Computed values

## process CuCl(C2H4)(g) + e⁻ → Cu(C2H4)(g) + Cl⁺(g) + 2e⁻
CCSD(T)//ωB97X-D3(BJ) results
remark: not checked against measurements
thermochemical threshold E_th(0 K): 18.17 eV

## Cl-atom loss on electron ionization of gaseous LaCl2(NCO) (products: LaCl(NCO)⁺ + Cl + 2 e⁻)
CCSD(T)//ωB97X-D3(BJ) results
remark: not checked against measurements
thermochemical threshold E_th(0 K): 11.10 eV

## the gas-phase dissociative ionization e⁻ + C2H3Cl → CHCl⁺ + CH2 + 2 e⁻, parent molecule: chloroethylene
B2GP-PLYP-D3(BJ)//ωB97X-D3(BJ) results
remark: this method's mean absolute error is over its lab check's limit
thermochemical threshold E_th(0 K): 16.06 eV

## process CHI(g) + e⁻ → CI(g) + H⁺(g) + 2e⁻
ωB97M-V//ωB97X-D3(BJ) results
remark: a ground state's spin is unsure
thermochemical threshold E_th(0 K): 16.97 eV

## reaction MoCl4I(g) + e⁻ → MoCl4⁺(g) + I⁻(g) + e⁻
r²SCAN-D4//ωB97X-D3(BJ) results
remark: not checked against measurements
thermochemical threshold E_th(0 K): 6.45 eV

## gas-phase dissociative electron attachment e⁻ + CrMe → Cr⁻ + CH3
r²SCAN-D4//ωB97X-D3(BJ) results
remark: not checked against measurements
thermochemical threshold E_th(0 K): 1.50 eV

## F-atom loss on electron ionization of gaseous Si(GeH3)F3 (products: Si(GeH3)F2⁺ + F + 2 e⁻)
PBE0-D3(BJ)//ωB97X-D3(BJ) results
remark: not checked against measurements
thermochemical threshold E_th(0 K): 14.07 eV

## gas-phase DEA pathway of Ru(PF3)4 with Ru(PF3)3⁻ as the ionic fragment and PF3 as the neutral fragment
B2GP-PLYP-D3(BJ)//ωB97X-D3(BJ) results
remark: not checked against measurements
thermochemical threshold E_th(0 K): -0.63 eV

## MoHF4 + H⁻ channel of DEA to gaseous MoH2F4
CCSD(T)//ωB97X-D3(BJ) results
remark: not checked against measurements
thermochemical threshold E_th(0 K): 0.87 eV

## gas-phase dissociative electron attachment e⁻ + SiMe2(tBu) → SiMe(tBu) + CH3⁻
CCSD(T)//ωB97X-D3(BJ) results
remark: not checked against measurements
thermochemical threshold E_th(0 K): 2.65 eV

## ionizing electron–MoF2(OH) collision in the gas phase that yields the MoF2 cation, a neutral OH fragment and 2 free electrons
r²SCAN-D4//ωB97X-D3(BJ) results
remark: not checked against measurements
thermochemical threshold E_th(0 K): 13.29 eV

## gas-phase dissociative electron attachment e⁻ + SiEtF → SiF + C2H5⁻
PBE0-D3(BJ)//ωB97X-D3(BJ) results
remark: not checked against measurements
thermochemical threshold E_th(0 K): 3.30 eV